First-principles data

## GaSb3SeTe5 in Pm
vdW-DF-C09 results
average volume per atom: 30.4 Å3/atom

## RbBe2BO3F2 in R32, -1% uniaxial strain along [0001]
DFT-PBEsol results
unit-cell edge length a: 4.451 Å
c-axis lattice parameter: 19.67 Å
crystallographic density D_x: 2.957 g/cm3
mean nearest-neighbor separation: 1.607 Å
shortest bond length from Rb to its first coordination sphere: 2.828 Å
distance from Rb to its farthest first-shell neighbor: 2.828 Å
lab value: unstrained RbBe2BO3F2 (R32): a = 4.434, c = 19.758 Å (single crystal, X-ray diffraction)

## Cs2Ge2Cl3Br3 in Cm, at 1 GPa
DFT-PBE results
m_h* (harmonic average over directions): 0.105 m_0

## fluorite TiO2 in Fm-3m
PET-OMat-S+D3(BJ) (machine-learned potential) results
energy relative to the P42/nmc phase: 153.2 meV/atom

## MnFeCo in I4mm, -2% uniaxial strain along [110]
vdW-DF-cx results
remark: doubtful
average volume per atom: 10.2 Å3/atom

## In2Al4PAs5 in Cm
DFT-PBEsol results
average volume per atom: 24.1 Å3/atom

## PtPdSe2S2 in P-1, -2% uniaxial strain along [001]
r²SCAN+rVV10 results
calculated E_g (direct): 0.776 eV

## MgLaScO4 in I4mm
DFT (LDA) results
average volume per atom: 11.9 Å3/atom

## antimony tritelluride, 2D form
DFT-PBE results
E_vac − E_VBM: 5.02 eV

## InGa2P2As in P3m1, at 6 GPa
DFT (LDA) results
calculated E_g (direct): 0.392 eV

## ordered Mg0.5Zn0.5O in P4/mmm, -1.5% biaxial strain in the (001) plane
PET-OMat-S+D3(BJ) (machine-learned potential) results
remark: without LO-TO splitting
top zone-centre optical mode: 486 cm-1

## SrBaRhO4 in I4mm, -1.2% biaxial strain in the (001) plane
PET-OMat-S (machine-learned potential) results
strain-induced change in total energy: 3.159 meV/atom
mean in-plane normal stress in the tension-positive convention: -2.909 GPa

## Fe2Co3Ni3 in Pmmm
DFT-PBEsol results
average volume per atom: 10.6 Å3/atom

## Fe4O3F5 in Amm2, -1.5% uniaxial strain along [010]
DFT-PBE results
remark: doubtful
electronic DOS in a window of about ±0.4 eV centered on the Fermi energy: 0.357 states/eV per atom
spin polarization near E_F: -5.52 %

## germanium monotelluride, 2D form
PET-OMat-S (machine-learned potential) results
mean 2D Young's modulus: 28.41 N/m

## HfZr2NbN4 in R3m, -0.75% uniaxial strain along [0001]
MACE-MPA-0 (machine-learned potential) results
average volume per atom: 11.8 Å3/atom